Simulation summary

| Compound | Space group | System | Functional | Remark | Result |
|---|---|---|---|---|---|
| Mo5Ge3C | P63/mcm | r2SCAN structure | r2SCAN with spin–orbit coupling | - | ρ₀λ product along a (constant mean free path approximation) 23.8 ×10⁻¹⁶ Ω m²; c-axis ρ₀λ figure of merit in the constant-mean-free-path approximation 9.28 ×10⁻¹⁶ Ω m²; ρλ product (constant mean free path, from the direction-averaged conductivity) 15.6 ×10⁻¹⁶ Ω m² |
| *CH2CH → *C2H2 + *H over Ru(0001) | - | - | rev-vdW-DF2 | not checked against measurements | ΔrE for separately adsorbed species -0.55 eV |
| gas-phase reaction Ta(NMe2)5 + HF → TaF(NMe2)4 + HNMe2 | - | - | transition-state theory on PBE0-D3(BJ) | not checked against measurements; the reactants first form a complex; the barrier from the reactants' complex may be much higher | log10(k_obs/s⁻¹) under pseudo-first-order conditions, 100 Pa co-reactant, 300 °C 6.4; log10(k_obs/s⁻¹) under pseudo-first-order conditions, 100 Pa co-reactant, 400 °C 5.8 |
| amorphous solid CuAl | - | melt-quenched | LDA on PBEsol geometries | a learned potential made the glass | g(EF) 0.28 states/(eV atom); energy above the C2/m crystal 0.126 eV/atom |
| the gas-phase reaction LaCp3 + H2O → LaCp2(OH) + CpH | - | - | ωB97M-V//PBE0-D3(BJ) | not checked against measurements; the saddle lies below the separated products; the barrier from the reactants' complex may be much higher | one-step enthalpic barrier at 298 K, measured from the isolated reactants 33.9 kJ/mol; ΔG‡ (298 K, 1 bar), one step, relative to separated reactants 74 kJ/mol; ΔG‡ (500 K, 1 bar), one step, relative to separated reactants 102 kJ/mol; ΔG‡ (700 K, 1 bar), one step, relative to separated reactants 129 kJ/mol |
| amorphous HfO2 film surface with an areal OH density of 6.7/nm² | - | reaction O-H* + HfCp2Cl2 → O-Hf(C5H5)Cl2* + CpH (HfCp2Cl2 = dichlorobis(cyclopentadienyl)hafnium) at a full inhibitor layer of bis(dimethylamino)dimethylsilane (bound by SiMe2(NMe2)2 + H* → SiC4H12N* + C2H7N; 1.7 per nm²), less one molecule per cell,, 1.19 nm² cell | rev-vdW-DF2//r2SCAN+rVV10 | not checked against measurements; one patch of a glass that a learned potential made | energy change of reaction from isolated reactants to adsorbed products -1.08 eV; ΔE_rxn (separated reactants → separated products) -0.52 eV |
| gas-phase negative ion formation via e⁻ + WF4 → WF3 + F⁻ | - | - | B2GP-PLYP-D3(BJ)//ωB97X-D3(BJ) | not checked against measurements; a ground state's spin is unsure | reaction threshold energy from thermochemistry at 0 K 2.12 eV |
| beta-Si3N4 | - | O at an interstitial site, net spin 1 μB at charge +1 and 0 μB at charge 0, in a metastable form at charge 0 | HISS | such barriers missed their lab check, and real ones can be far lower | Marcus-theory energy barrier to hole capture, initial charge 0 0.00 eV |
| interstitial Cu atom in sp²-bonded a-BN | - | charge +1, mean over cells | HSE06 on r2SCAN geometries | not checked against measurements; the glass is a bond-switching model; the guest binds to a flaw of the glass in some cells; may be too low, as a lower state was found | overall barrier to travel 10 Å from the most stable position 1.94 eV |
| Pt | Fm-3m, No. 225 | H adatom on the (111) surface, unreconstructed, with the A step (close-packed, with a square microfacet), on the vicinal (557) surface with terraces 13.6 Å wide, one H per 8.3 Å of step, with H in the terrace's middle, bonded to 1 Pt of the terrace | GGA-PBEsol | not checked against measurements | E − E(most stable terrace site) 0.03 eV |
| amorphous In-Ga-Zn-O (In:Ga:Zn = 1:3:2) | - | O vacancy holding one H (charge 0; with one electron trapped on metals) | HSE06 on r2SCAN geometries | not checked against measurements; a learned potential made the glass; such forms are almost never the stable ones; some sites may ionize in a larger cell | σ of the entire EPR pattern (In, Ga and H hfs), avg. of 18 sites 144.8 mT; total In, Ga and H hyperfine broadening of the ESR signal (1σ), lowest of 18 sites 50.6 mT; square root of the second central moment of the full In, Ga and H EPR hyperfine pattern, maximum over 18 sites 492.1 mT; site-to-site scatter (1σ, 18 sites) in the standard deviation of the entire EPR pattern arising from In, Ga and H hyperfine interactions 110.4 mT |
| vacant Zr site on the Al–Zr-terminated (100) surface of Zr3Al in the cubic L12 phase | - | top atoms shifted to the lowest form found in the cut's own cell | GGA-PBEsol | the same calculation in r2SCAN missed its lab check on pure metals' adatoms | hopping barrier 1.83 eV; activation energy Q for diffusion, formation plus migration, at exact stoichiometry and 300 °C 3.29 eV |